compound  symmetry  system  method  remark  result  experiment
triclinic CuLi6B4O10  P-1, no. 2  -  r2SCAN+U  -  shear modulus G 36 GPa; Young's modulus of elasticity 92 GPa  -
Hf3Ti7O20  P2/c  gap: HSE06, wavelength: 589, thickness: 500  r2SCAN with independent particles and HSE06's gap, at 589 nm  -  real part of the refractive index at 589 nm (provided the direct gap exceeds the photon energy) 2.36; double refraction at 589 nm (if that is longer than the direct-gap wavelength) 0.151  -
MoO2Cl2  R32  -  DFT-r2SCAN  -  mass density 2.62 g cm⁻³; E_hull (compound itself excluded from the hull) 12 meV atom⁻¹; cohesive energy of the solid 4.40 eV per atom  MoO2Cl2 (phase not stated): density 3.31 g/cm³ (290 K)
monoclinic WHg2O4  Pc, no. 7  (010)-oriented surface  DFT-r2SCAN  -  γ_surf 0.32 J m-2  -
monoclinic NbTeSe4  P21/c, no. 14  wavelength: 633, thickness: 10  DFT-r2SCAN  -  CIELAB yellow-blue coordinate b* 2; CIELAB chroma C*ab 5; fraction of incident solar radiation absorbed by a flat surface 54 %; visible light transmittance of a film 10 nm thick 52 %; spectral bandwidth of optical hyperbolicity 0.67 eV; 633 nm reflectivity contrast between light polarizations 14 points  -
monoclinic SnMg2S4  P2/m, no. 10  -  r2SCAN+rVV10  -  formation energy from the elements -1.15 eV per atom  -
NO2F  Cc  -  r2SCAN+rVV10  -  mass density 2.15 g cm⁻³; E_hull (compound itself excluded from the hull) -139 meV atom⁻¹; cohesive energy of the solid 3.35 eV per atom  NO2F (solid): density 1.92 g/cm³
cubic Zn2IrOs3Hf2  Pn-3m, no. 224  -  DFT-r2SCAN  -  volume 15.4 Å³/atom  -
TlGaO2  C2  -  a fit to the RPA's screening (on r2SCAN's bands)  -  screening wavenumber 1.31 Å⁻¹  -
Rb2CuVO4  Pmn21  (101) surface  DFT-r2SCAN  perhaps lowered by a distortion  γ_surf 0.15 J m-2  -
rhombohedral SnPtS4  R-3m, no. 166  -  TASK  -  computed energy difference ΔEg between the smallest direct and fundamental band gaps in TASK 0.45 eV  -
orthorhombic Mn8Ni2N9  Cmmm, no. 65  -  DFT-r2SCAN  -  shear modulus G 114 GPa; Young's modulus of elasticity 289 GPa  -
LiLaMg2  Cmcm  (041) surface  DFT-r2SCAN  -  γ_surf 0.74 J m-2  -
tetragonal LiSiC2  I-4m2, no. 119  -  DFT-r2SCAN  -  magnetic moment per atom 0.00 μB per atom  -
γ-NaAsSe2  -  -  r2SCAN+rVV10  -  formation energy from the elements -0.64 eV per atom  -
tetragonal Pd3Ni2  P4/m, no. 83  -  DFT-r2SCAN  -  formation energy from the elements 0.03 eV per atom  -